DFT results

HfPtAl in P-62m, (10-11) surface by DFT (r2SCAN) → surface energy per unit area 2.0 J/m²
Cu7Ag in Fm-3m, (331) surface by DFT (r2SCAN) → surface energy per unit area 1.6 J/m²
ordered ZnGeSb₀.₅P₁.₅ in No. 5 by DFT (r2SCAN) → shear elastic modulus 47 GPa, Young's modulus E 117 GPa
ordered Mg₀.₅Hg₀.₅SnAs₂ in No. 82 by r2SCAN+rVV10 → total magnetic moment per atom 0.0 Bohr magnetons per atom
Ca₄CuGa₃ in No. 38 by r2SCAN+rVV10 → formation energy -0.4 eV per atom
CuSb(112̄1) in No. 194 by DFT (PBEsol) → workfunction 4.5 eV
ZrTaSe₄ in No. 10 by DFT (r2SCAN) → total magnetic moment per atom 0.0 Bohr magnetons per atom
Ti3SnO8 in Immm, (001) surface by DFT (r2SCAN) → surface energy per unit area 0.7 J/m²
double perovskite Ba2MgWO6 in Fm-3m by hybrid DFT (HSE06) → computed band-gap energy 4.4 eV
ilmenite-type MgSiO₃, N interstitial (Nᵢ) by DFT (r2SCAN) (remark: with the framework broken) → N binding energy (one added atom) -5.72 eV
ScSeI in Pmmn by hybrid DFT (HSE06) → computed Eg (direct) 2.27 eV, computed band gap including spin-orbit coupling 1.95 eV
Sr₃AlO₄F(101) in No. 140 by DFT (r2SCAN) (remark: may be polar) → surface energy per unit area 1.5 J/m²
rock-salt TiN(100) by DFT (r2SCAN) → hydrogen adsorption energy calculated with the r²SCAN functional 0.25 eV, OH adsorption energy (r2SCAN) -0.917 eV, r2SCAN adsorption energy of H relative to that of OH 1.17 eV
ScRu₂Sn in No. 225 by r2SCAN+rVV10 → density 9.44 g cm⁻³, energy relative to the most stable decomposition products -35 meV per atom, atomisation energy per atom 5.82 eV per atom, density of states at the Fermi energy 0.90 per eV per atom
La₂SnTe(010) in No. 63 by DFT (r2SCAN) → surface energy per unit area 0.4 J/m²
Eu₂CoAl₄Si₂ in No. 139 by DFT (r2SCAN) → density 5.11 g cm⁻³, energy relative to the most stable decomposition products -7 meV per atom, atomisation energy per atom 4.17 eV per atom, density of states at the Fermi energy 0.57 per eV per atom
CaGa4 in I4/mmm by DFT (r2SCAN) → mean E_vac for a set of vacancies 0.54 eV
GdCuAl(112̄0) in No. 189 by DFT (r2SCAN) → surface energy per unit area 1.4 J/m²
CsBaI3 in Pnma by the study of doping limits (r2SCAN+rVV10, against HSE06's band edges) → depth of the n-type pinning level below the bottom of the conduction band 0.10 eV, p-type pinning level E_pin − E_VBM 0.74 eV, higher of the two doping limits, each measured into the gap from its band edge 0.74 eV
alpha-NaVO₃ by DFT (r2SCAN) → total magnetic moment per atom 0.0 Bohr magnetons per atom
HgGa₄Sb₄Te in No. 160 by hybrid DFT (HSE06) → computed Eg (direct) 0.47 eV, computed band gap including spin-orbit coupling 0.19 eV
Ag16Ga8AlB7Se32 in I-4 by hybrid DFT (HSE06) → V/N 22 A^3/atom
RuMo₁₇N₃₆ in No. 8 by DFT (r2SCAN) → shear elastic modulus 207 GPa, Young's modulus E 517 GPa
Ga₂Si₂O₇ in No. 12 by DFT (r2SCAN) → density 4.47 g cm⁻³, energy relative to the most stable decomposition products 60 meV per atom, atomisation energy per atom 5.71 eV per atom